When Al_Si in zinc-blende SiC (lowest-energy structure taken separately for each charge) is calculated with DD-r2SCAN (remark: not checked against measurements), the relaxation volume of the defect with charge 0 is 3.7 Å^3, the dE_f/dε for biaxial strain in the (001) plane, tension positive, q = 0 is -73 meV/%, the strain derivative of the defect formation energy for uniaxial stress along [110] (tensile strain positive), charge state 0, minimum over defect orientations is -61 meV/% and the highest slope of formation energy vs. tensile strain among defect orientations, uniaxial stress along [110], charge 0 is -17 meV/%.

We ran DFT (r2SCAN) on interstitial Pd in α-quartz SiO2 [P3221] (in the lowest form on its migration path) (remark: a rival form or path lies close; not checked against measurements) and found that its relaxation volume of the defect with charge 0 is 16.9 Å^3.

When Au_Hf in m-HfO2 (lowest-energy structure taken separately for each charge) is calculated with hybrid DFT (HSE06) (remark: not checked against measurements), the ΔV_rel (q = -1, EF = EV) is 4.7 Å^3, the defect relaxation volume in charge state -1 at EF = E_CBM is 4.7 Å^3, the change in formation energy per unit tensile biaxial strain in the (001) plane for charge state -1 with the Fermi level at the valence band maximum is -162 meV/% and the strain coefficient of the formation energy for uniaxial stress along [100], tension positive, charge state q = -1, EF = VBM is -32 meV/%.

When N on O's site next to Si on Ga's site in InGaZnO4 [P2/m] (with its cations ordered, in its lowest form at each charge) is calculated with DD-r2SCAN (remark: not checked against measurements), the ΔV_rel (q = +2, EF = EV) is 4.6 Å^3, the defect relaxation volume in charge state +2 at EF = E_CBM is 12.0 Å^3, the change in formation energy per unit tensile biaxial strain in the (001) plane for charge state +2 with the Fermi level at the valence band maximum is 129 meV/% and the strain coefficient of the formation energy for uniaxial stress along [100], tension positive, charge state q = +2, EF = VBM is 5 meV/%.

We ran DFT (r2SCAN) on the (V_Al–V_O) defect complex in rhombohedral perovskite LaAlO3 (lowest-energy structure taken separately for each charge) (remark: rough, as the host's stress is far from linear; not checked against measurements) and found that its ΔV_rel (q = -3, EF = EV) is 6.5 Å^3, its defect relaxation volume in charge state -3 at EF = E_CBM is 9.3 Å^3, its change in formation energy per unit tensile biaxial strain in the (001) plane for charge state -3 with the Fermi level at the valence band maximum is -97 meV/%, its strain derivative of the defect formation energy for uniaxial stress along [100] (tensile strain positive), charge state -3, EF at the VBM, minimum over defect orientations is -101 meV/% and its maximum strain derivative of the defect formation energy over orientations, uniaxial tension along [100], charge state -3, Fermi level at the VBM is 19 meV/%.

When Mn_i in anatase (TiO2) (lowest-energy state along the hop path) is calculated with DFT (r2SCAN) (remark: not checked against measurements), the ΔV_rel (q = +3, EF = EV) is 10.5 Å^3 and the defect relaxation volume in charge state +3 at EF = E_CBM is 8.8 Å^3.

When As on N's site next to a vacancy of N in wurtzite GaN [P63mc] (in its lowest form at each charge) is calculated with DFT (r2SCAN) (remark: not checked against measurements), the ΔV_rel (q = +1, EF = EV) is 16.2 Å^3, the defect relaxation volume in charge state +1 at EF = E_CBM is 22.0 Å^3, the change in formation energy per unit tensile biaxial strain in the (001) plane for charge state +1 with the Fermi level at the valence band maximum is -281 meV/%, the strain derivative of the defect formation energy for uniaxial stress along [100] (tensile strain positive), charge state +1, EF at the VBM, minimum over defect orientations is -131 meV/% and the maximum strain derivative of the defect formation energy over orientations, uniaxial tension along [100], charge state +1, Fermi level at the VBM is -55 meV/%.

We ran hybrid DFT (HSE06) on Te_O in β-Ga2O3 [C2/m] (lowest-energy structure taken separately for each charge) (remark: not checked against measurements) and found that its relaxation volume of the defect with charge 0 is 23.5 Å^3, its dE_f/dε for biaxial strain in the (001) plane, tension positive, q = 0 is -269 meV/% and its strain coefficient of the formation energy for uniaxial stress along [100], tension positive, charge state q = 0 is -55 meV/%.

We ran DFT (r2SCAN) on the bound B–vacancy pair, with the vacancy on the Al site, in TiAl3 [I4/mmm] (symmetry-distinct Al site of lowest energy, 4 B–Ti and 8 B–Al contacts) (remark: rough, from a coarse k-mesh) and found that its Ω_rel is -10.0 Å^3.

When off-center H on the Si site in NiSi [Pnma] is calculated with DFT (r2SCAN), the defect relaxation volume (192-site supercell) is -4.2 Å^3, the distance from the point-defect atom to the closest nickel atom is 1.64 Å, the off-center displacement of the H defect atom is 1.07 Å and the Bader charge on the H point-defect atom is -0.25 e.

We ran DFT (PBEsol) on Co_i in wurtzite AlN (lowest-energy state along the hop path) (remark: not checked against measurements) and found that its ΔV_rel (q = +1, EF = EV) is 8.0 Å^3 and its defect relaxation volume in charge state +1 at EF = E_CBM is 14.6 Å^3.

We ran RPBE on O_i in hcp Ru [P63/mmc] (lowest-energy state along the hop path) (remark: the same calculation in PBEsol missed its lab check) and found that its Ω_rel is 11.6 Å^3.